Q: What does r2SCAN+U give for M'-type LuTaO$_{4}$?
A: The formation energy per atom is -3.6 eV atom⁻¹.

Q: What does r2SCAN+rVV10 give for InAlSb2 [I-42d]?
A: The formation energy per atom is -0.2 eV atom⁻¹.

Task: estimate the r²SCAN result for TiMn [Pm-3m].
Answer: formation energy per atom -0.1 eV atom⁻¹

Task: estimate the rev-vdW-DF2 result for HfCu [Cmcm].
Answer: formation energy per atom -0.1 eV atom⁻¹

Task: estimate the r²SCAN result for NbO$_{2}$F [Cc].
Answer: formation energy per atom -3.1 eV atom⁻¹

Q: What does r2SCAN0 give for Bi$_{2}$Mg$_{4}$O$_{9}$ [P$\bar{3}$c1]?
A: The formation energy per atom is -2.0 eV atom⁻¹.

Q: What does r2SCAN+U give for Ca$_{4}$Al$_{6}$O$_{13}$ [I$\bar{4}$3m]?
A: The formation energy per atom is -3.4 eV atom⁻¹.

Task: estimate the HSE06+D3 result for BaCaPb [Pnma].
Answer: formation energy per atom -0.8 eV atom⁻¹

Task: estimate the r2SCAN+rVV10 result for Rb$_{3}$RhF$_{6}$ [Fm$\bar{3}$m].
Answer: formation energy per atom -2.6 eV atom⁻¹

Task: estimate the r²SCAN result for Sc$_{5}$SbSe$_{4}$ [Immm].
Answer: formation energy per atom -1.7 eV atom⁻¹

Task: estimate the r²SCAN result for NaGd$_{2}$Se$_{3}$ [Immm].
Answer: formation energy per atom -2.0 eV atom⁻¹

Task: estimate the r²SCAN result for Zr4CN [Imma].
Answer: formation energy per atom -1.0 eV atom⁻¹

Task: estimate the optB86b-vdW result for In$_{3}$Te$_{4}$ [R$\bar{3}$m].
Answer: formation energy per atom -0.3 eV atom⁻¹

Q: What does r2SCANh give for LiNbO3-type ZnTiO3 [R3c]?
A: The formation energy per atom is -2.7 eV atom⁻¹.
In the lab, ZnTiO3 (R-3) shows a formation enthalpy of -309.1 kcal/mol (298 K).

Q: What does GGA-PBEsol give for Ti$_{2}$Ta$_{2}$In [I4/mmm]?
A: The formation energy per atom is -0.1 eV atom⁻¹.

Q: What does r2SCAN+rVV10 give for GdSnTe [P4/nmm]?
A: The formation energy per atom is -1.1 eV atom⁻¹.